{"formula": "amorphous multicomponent oxide with In, Ga and Zn cations in a mole ratio of 2:1:2", "case": "In atom (neighbours O at 2.10, 2.12, 2.12, 2.23, 2.28 and 2.46 Å; nearest metal Ga at 2.93 Å; 5.3 Å from the defect) at an O vacancy (charge +1; the missing O was bonded to 2 In and 1 Ga; nearest metals In at 1.7 Å, In at 2.1 Å, Ga at 2.1 Å, Ga at 3.2 Å and Zn at 3.4 Å)", "xc": "HSE06 on r2SCAN geometries", "remark": "not checked against measurements; a learned potential made the glass; it may ionize in a larger cell; this method's Ga and In couplings were 30 to 70% too small in two measured radicals; the isotropic part lacks core polarization; this form is never the stable one in HSE06", "isotropic hyperfine constant A_iso of ¹¹⁵In [MHz]": 81.3, "principal hyperfine parameter Aii of ¹¹⁵In (smallest in magnitude) [MHz]": 79.0, "principal value of A(¹¹⁵In) with the second-largest magnitude [MHz]": 79.0, "¹¹⁵In hyperfine coupling tensor principal component (largest in magnitude) [MHz]": 86.0}
{"formula": "aqueous half-reaction [Fe(C2H3O2)(H2O)5]²⁺ + e⁻ ⇌ [Fe(C2H3O2)(H2O)5]⁺", "case": "ligand, in any protonation state: acetate", "xc": "r2SCAN-D4/SMD//B3LYP-D4 with no outer waters and a literature proton hydration energy", "remark": "the same calculation in ωB97M-V/SMD missed its lab check; the method's mean absolute error on like measurements is 0.26 V", "standard potential E° vs. SHE [V]": 0.62}
{"formula": "amorphous In-Zn oxide (In:Zn = 1:5)", "case": "O atom (bonded to 2 In and 2 Zn at 1.97 to 2.25 Å), defect-free, quenched sample 2", "xc": "LAK on r2SCAN geometries", "remark": "such values missed their lab check; a learned potential made the glass", "¹⁷O quadrupolar coupling constant C_Q [MHz]": 1.60}
{"formula": "MoO2Cl2 adsorbed on Si-terminated tetragonal MoSi2(112)", "xc": "rev-vdW-DF2", "remark": "this method missed its lab check on binding energies; some starts fell apart, so it may be short-lived", "G_ads (harmonic), 10 Pa, 200 °C [eV]": -1.53, "G_ads (harmonic), 10 Pa, 300 °C [eV]": -1.25, "G_ads (harmonic), 10 Pa, 400 °C [eV]": -0.97}